DFT results

* K2Be5As4 (potassium beryllium arsenide) (space group Cmcm): DFT (r2SCAN) K 3p electron count per atom (filled states) 6.0, potassium 3p band centre (filled states only, valence band top at zero) -14.47 eV, As 4s electron count per atom (filled states) 1.3, arsenic 4s band centre (filled states only, valence band top at zero) -10.77 eV, As 4p electron count per atom (filled states) 3.8, arsenic 4p band centre (filled states only, valence band top at zero) -2.84 eV
* SrCaBiF2 (strontium calcium bismuth fluoride) (space group I4mm): DFT (r2SCAN) Bi 6s electron count per atom (filled states) 1.9, occupied Bi 6s band centre relative to EF -10.52 eV, Bi 6p electron count per atom (filled states) 4.4, occupied Bi 6p band centre relative to EF -1.89 eV, F 2p electron count per atom (filled states) 5.8, occupied F 2p band centre relative to EF -7.13 eV
* Co8Rh intermetallic (space group I4/mmm): DFT (r2SCAN) on-site magnetic moment m_Rh 0.85 Bohr magnetons
* Sc4RuPt3 intermetallic (space group I4/mmm): DFT (r2SCAN) Bader volume averaged over Sc sites 10.0 Å^3, Bader volume averaged over Ru sites 22.4 Å^3, Bader volume averaged over Pt sites 25.3 Å^3
* MgFe(CO3)2 (space group P-1): hybrid DFT (HSE06) computed band gap Eg 4.01 eV
* Sc5TaC4 (scandium tantalum carbide) (space group C2/m): DFT (r2SCAN) L* (CIELAB colour) 71, colour parameter a* 3, b* value 12, CIELAB chroma C* 12
* LaRhGe (lanthanum rhodium germanide) (space group P2_1/c): DFT (r2SCAN) shortest Rh–Ge distance 2.41 Å, shortest La–Rh distance 2.87 Å
* Li2InSbI6 (space group R-3): r2SCAN+rVV10 highest ν_NQR(I) 176 MHz
* FeCo3 (space group P-1): DFT (r2SCAN) elastic tensor component C11 347 GPa, elastic tensor component C12 134 GPa, elastic tensor component C13 123 GPa, elastic tensor component C22 330 GPa, elastic tensor component C23 140 GPa, elastic tensor component C33 339 GPa
* Rb2AcSbTe4 (space group P2/m): r2SCAN+rVV10 energy separation ΔE to the next valence band 0.04 eV
* MgRuAl4 intermetallic (space group Pmma): DFT (r2SCAN) resistivity–mean free path product along the worst axis 24.0 ×10⁻¹⁶ Ω m²
* Y6C2NS3 (space group C2/m): DFT (r2SCAN) cell volume per atom 18.6 Å³ per atom